Simulation summary

compound & space group & method & energy of formation [eV/atom] \\
\hline
Cs$_{2}$Hf$_{4}$Sb$_{4}$ON & P4/mmm & DFT (r2SCAN) & -1.23 \\
LiTl11Pa4F32 & P1 & PBE0 & -3.03 \\
La$_{3}$GeC & Pm$\bar{3}$m & r²SCAN+rVV10 & -0.48 \\
NaLa$_{2}$CoO$_{6}$ & P2$_{1}$/c & DFT (r2SCAN) & -2.49 \\
TiTa$_{2}$N$_{3}$ & P6$_{3}$/mmc & DFT (r2SCAN) & -1.50 \\
Pt12CuAu5 & P31m & DFT (r2SCAN) & 0.00 \\
Sc12Co2IrInSi2 & Immm & DFT (r2SCAN) & -0.55 \\
CuAsTe & Pnma & DFT (r2SCAN) & -0.07 \\
PbScTe$_{2}$ & R$\bar{3}$m & r²SCAN+rVV10 & -0.84 \\
HfGe & I4$_{1}$/amd & DFT (r2SCAN) & -0.66 \\
KNaLa2V2O8 & P4mm & DFT (r2SCAN) & -2.95 \\
W$_{7}$Sb$_{4}$S$_{14}$ & P$\bar{3}$ & r²SCAN+rVV10 & -0.75 \\
Ag$_{2}$CrVSe$_{4}$ & Cm & r²SCAN+rVV10 & -0.60 \\
Ti$_{2}$B$_{3}$ & Cmcm & DFT (r2SCAN) & -1.03 \\
ScAl(BO$_{3}$)$_{2}$ & P2/c & DFT (r2SCAN) & -3.08 \\
Ba2CaSi2O5Br4 & P4212 & DFT (r2SCAN) & -2.84 \\